Crystal	System	Theory	Remark	Result
a-Si3N4 surface bearing 4.3 NH2 groups and 4.3 NH groups per nm²	reaction N-H* + Hf(NMe2)4 → N-Hf(NMe2)3* + HNMe2 (Hf(NMe2)4 = tetrakis(dimethylamido)hafnium) at a full inhibitor layer of pivalic acid (bound by tBuCOOH + NH2* → C5H9O2* + NH3; 3.4 per nm²), supercell area 1.16 nm², p_gas = 10 Pa	transition-state theory on HSE06-D3(BJ)//r2SCAN+rVV10	not checked against measurements; from a constrained structure, not a true saddle; its edge-sharing tetrahedra may be unusually reactive; one patch of a glass that a learned potential made; the final products' energy is unknown; the slab has a lower form; with estimated vibrations	log10 of the net rate per site in s⁻¹, ignoring competing reactions (150 °C) -112.7; log10 of the net rate per site in s⁻¹, ignoring competing reactions (250 °C) -92.5; log10 of the net rate per site in s⁻¹, ignoring competing reactions (350 °C) -78.7
clean (110) surface of molybdenum	reaction [C6H5O]* + MoCl5 → Cl* + [C6H5O]MoCl4* at a full inhibitor layer of phenol (bound by phenol → C6H5O* + ½ H2; 2.6 per nm²), 1.54 nm² supercell	r2SCAN+rVV10	not checked against measurements; the adsorbed precursor is ionized, so this holds only at about one per cell	activation barrier (from the adsorbed state) 0.72 eV
GaN (wurtzite), Sc content 50% of cation sites	(0001)-oriented film at 0% biaxial strain, single Ga24Sc24N48 special quasirandom structure, lowest unconstrained polarization-switching path found for 48 formula units	HSE06 on r2SCAN+rVV10 geometries	-	calculated band gap (at the transition state) 3.53 eV
Te⁺ + Cl + 2e⁻ channel of gas-phase TeCl electron ionization	-	B2GP-PLYP-D3(BJ)//ωB97X-D3(BJ)	not checked against measurements	thermochemical threshold energy at 0 K 11.46 eV
hafnium-doped wurtzite Al0.75Sc0.25N (18.8% of the cation sites) with 6.25% compensating cation vacancies	no applied stress, one SQS realization with cell contents Al24Sc12Hf9N48	r2SCAN meta-GGA	the same calculation in r2SCAN+rVV10 missed its lab check	electromechanical coupling kt² 26.9 %
gas-phase reaction Si2Cl6 + NH3 → Si(SiCl3)Cl2(NH2) + HCl	-	r2SCAN-D4//PBE0-D3(BJ)	not checked against measurements; the barrier from the reactants' complex may be much higher	activation enthalpy at 298 K (one step, from separated reactants) 31.5 kJ/mol
am-HfO2 with a surface OH concentration of 6.7 per nm²	surface O atom (bonded to Hf, and to C of the adsorbate; accepting an H bond from O; 1.7 Å below the adsorbate-free surface's top heavy atom) beside intact adsorbed CF3COOH, at a coverage of 0.84/nm²	r2SCAN+rVV10	one small patch, and a learned potential made the glass; at best metastable, as a reacted form is lower; a bond of the surface opens	bond length O-Hf 2.11 Å; bond length O-C (to the adsorbate) 1.37 Å; hydrogen-bond length from H to its acceptor (accepted from O) 1.61 Å
Si3H8* + F* → SiH3SiH2SiH2* + HF* on the Si-terminated IrSi(011) surface (b < a < c)	-	optB88-vdW//rev-vdW-DF2	not checked against measurements; an adsorbate has partly split	reaction energy (each species adsorbed separately) -0.21 eV